DFT results

Formula	Method	1D u_rms(Fe) at 298 K [Å]	1D u_rms(Sn) at 298 K [Å]
kagome iron monostannide	r2SCAN	0.075	0.086